We ran DFT-PBEsol on a Se dopant on an O site (Se(O)) in tetragonal Y2BiO2 in No. 139 (1 in 10) and found that its ΔE_sub is 6.03 eV.

We ran DFT-r2SCAN on an As dopant on a Si site (As(Si)) in tetragonal MnCo2Si in No. 123 (1 in 8) and found that its ΔE_sub is 1.17 eV.

We ran DFT-r2SCAN on Ru substituting for Fe in FeMnAl2 in P4/mmm (1 in 8) (remark: doubtful: the cells may be in different spin or electronic states, so their differences needn't come from the stated change) and found that its ΔE_sub is -1.52 eV.

When Co substituting for Al (site 2 of 2) in Al4Zr2C5 in C2/m (1 in 12) is calculated with DFT-r2SCAN, the ΔE_sub is 2.31 eV.

When an As dopant on a Si site (As(Si)) in CrB-type YSi in No. 63 (1 in 16) is calculated with DFT-HSE06 (remark: doubtful: it includes the strain energy of another functional's geometry), the ΔE_sub is -0.56 eV.

We ran DFT-r2SCAN on As substituting for N (site 4 of 4) in GaAl3N4 in Cc (1 in 16) and found that its ΔE_sub is 5.30 eV.

When a Zn dopant on a Mo site (Zn(Mo)) in hexagonal MoP in No. 187 (1 in 27) is calculated with BLYP (remark: doubtful: it includes the strain energy of another functional's geometry), the ΔE_sub is 2.39 eV.

When a Pb dopant on an Ag site (Pb(Ag)) in tetragonal Y3Ag2Al in No. 123 (1 in 8) is calculated with r2SCAN-L (remark: doubtful: it includes the strain energy of another functional's geometry), the ΔE_sub is -0.39 eV.

When a Ge dopant on an As site (Ge(As)) in tetragonal B3As2Sb in No. 119 (1 in 10) is calculated with SCAN (remark: doubtful: it includes the strain energy of another functional's geometry), the ΔE_sub is 0.95 eV.

When a Bi dopant on a Ge site (Bi(Ge)) (site 1 of 4) in trigonal Ge4Si5C3 in No. 156 (1 in 12) is calculated with DFT-PBEsol, the ΔE_sub is 0.99 eV.

When Sr substituting for In (4-fold site) in InTe in I4/mcm (1 in 16) is calculated with DFT-PBEsol (remark: doubtful), the ΔE_sub is -2.04 eV.

When a W dopant on a Ta site (W(Ta)) in a sheet of PtTa2Se6 (1 in 6) is calculated with SevenNet-l3i5 (machine-learned potential), the ΔE_sub is 1.60 eV.

We ran rMS-RPBEl on a Zn dopant on a Cu site (Zn(Cu)) in cubic CoCuAl in No. 216 (1 in 8) (remark: doubtful: it includes the strain energy of another functional's geometry) and found that its ΔE_sub is -0.69 eV.

We ran PET-MAD-S 1.6 (machine-learned potential) on a Ti dopant on a Mo site (Ti(Mo)) in Chevrel-phase Mo6BiSe8 (1 in 12) (remark: doubtful: the cells may differ in a second way, such as a distortion that only some of them made, so their differences needn't come from the stated change) and found that its ΔE_sub is -1.21 eV.

We ran DFT-HSE06 on Ag substituting for Ir (next to 6 Ir and 6 Ta) in Ta4Ir5 in I4/mmm (1 in 15) and found that its ΔE_sub is 3.02 eV.

We ran DFT-HSE06 on Mo substituting for Mn in Sc2MnGe2 in P4/mbm (1 in 6) (remark: not the ground state) and found that its ΔE_sub is 0.44 eV.

We ran BEEF-vdW on an As dopant on a Te site (As(Te)) (site 2 of 6) in triclinic BiSb2GaTe6 in No. 1 (1 in 18) (remark: doubtful: it includes the strain energy of another functional's geometry) and found that its ΔE_sub is 0.37 eV.

We ran mBEEF on a S dopant on a Po site (S(Po)) in orthorhombic FrHPo in No. 38 (1 in 12) (remark: doubtful: it includes the strain energy of another functional's geometry) and found that its ΔE_sub is 0.21 eV.

We ran r2SCAN+rVV10 on Cl substituting for Br in Cs2PbGeBr6 in I4/mmm (1 in 18) (remark: doubtful: it includes the strain energy of another functional's geometry) and found that its ΔE_sub is -0.23 eV.

When Sc substituting for Ti in Ti3Al in P63/mmc (1 in 18) is calculated with r2SCAN+SOC (remark: doubtful: it includes the strain energy of another functional's geometry), the ΔE_sub is 0.48 eV.

We ran DFT-r2SCAN on a Bi dopant on a Hg site (Bi(Hg)) in monoclinic CdHgZn2Te4 in No. 8 (1 in 4) and found that its ΔE_sub is 1.47 eV.

When Ge substituting for Cu (site 1 of 2) in Cu3AsS4 in I-42m (1 in 12) is calculated with MACE-MPA-0 (machine-learned potential), the ΔE_sub is 0.51 eV.

When a Zn dopant on a Co site (Zn(Co)) in delafossite PtCoO2 (1 in 7) is calculated with DFT-PBEsol, the ΔE_sub is 0.17 eV.

When a Mo dopant on a Nb site (Mo(Nb)) in tetragonal Rb2NbSeCl5 in No. 107 (1 in 4) is calculated with DFT-r2SCAN, the ΔE_sub is 2.27 eV.